DFT results

Calculations on Co2NbGe2 [I4/mmm] with HSE06 yield a B_0 of 204 GPa.
Calculations on the (100) surface of Sr2Ni3 [Immm] (6.3 Å film) with r2SCAN yield a calculated energy band gap of 0.0 eV.
With r2SCAN, we obtain for a two-dimensional crystal of HfZrTi2Se8 a ΔE_mix vs. isostructural 2D HfTiSe4 and 2D ZrTiSe4 of 0.235 meV per atom.
Calculations on a neutral N vacancy (site 2 of 4) in Ga6N4PAs [P3m1] (36-atom cell, from the pure elements) with LDA (remark: doubtful: it includes the strain energy of another functional's geometry) yield an energy of formation of 4.0 eV.
Calculations on Se(P) (next to 1 Al and 3 Ga) in monoclinic Ga6AlP2As5 [Cm] (substitution level 1/6) with r2SCAN+rVV10 yield a substitutional energy of 0.9 eV.
With PBEsol, we obtain for cubic Co11Si5 [Pm-3m] a volume per atom of 10 Å3/atom.
With PBEsol, we obtain for Cl(S) (5-fold site) in monoclinic Ba2SiO2S2 [P2_1/m] (substitution level 1/8) a substitutional energy of 0.9 eV.
With PET-MAD-S 1.6 (machine-learned potential), we obtain for tetragonal Ta2MoGa [P4/mmm] a lowest zone-center optical phonon frequency (negative if imaginary) of 86.86 cm-1.